Crystal & System & Theory & Remark & P 2p core-level shift relative to the perfect crystal [eV] \\
\hline
InP & substitutional Au on the In site, charge -2, atom: P with 1 Au at 2.42 Å and 3 In at 2.52 Å, 2.4 Å from the defect & PBEsol ΔSCF on r2SCAN geometries & such values missed their lab check, which had only other elements; one k-point can split like atoms by about 0.3 eV & -0.59 \\